compound	symmetry	theory	remark	formation energy [eV/atom]
monoclinic Ge5Si7	No. 8	RPBE	doubtful: it includes the strain energy of another functional's geometry	0.03